According to r²SCAN+rVV10, tetragonal RbTlCaBr4 (I4mm) has an electron mass (in the ab plane) of 0.79 m_e.
According to r²SCAN, orthorhombic SrCaGa4O8 (Imm2) has an electron mass (along c) of 0.35 m_e, an electron mass (along b) of 0.35 m_e and an electron mass (along a) of 0.42 m_e.
According to r²SCAN, Rb2HPO4 (P21) has an electron mass (at 15° from the normal to the bc plane) of 0.51 m_e and an electron mass (across that direction) of 0.48 m_e.
At the r²SCAN+U level, tetragonal CaMn(SeO4)2 (I-4m2) shows an electron mass (in the ab plane) of 0.55 m_e and an electron mass (along c) of 0.43 m_e.
At the r²SCAN level, rhombohedral MgAl2O4 (R3m) shows an electron mass (in the ab plane) of 0.42 m_e and an electron mass (along c) of 2.9 m_e.
At the r²SCAN level, orthorhombic AgGaSeS (I212121) shows an electron mass (along c) of 0.15 m_e, an electron mass (along a) of 0.15 m_e and an electron mass (along b) of 0.16 m_e.
At the r²SCAN+rVV10 level, C7H7LiO4 (P21/c) shows an electron mass (along b) of 2.4 m_e, an electron mass (at 9° from a) of 3.7 m_e and an electron mass (at 9° from the normal to the ab plane) of 16 m_e.
According to r²SCAN+rVV10, monoclinic Cs2(OH)Br (P21/m) has an electron mass (at 3° from the normal to the bc plane) of 0.36 m_e, an electron mass (along b) of 0.40 m_e and an electron mass (at 3° from c) of 0.41 m_e.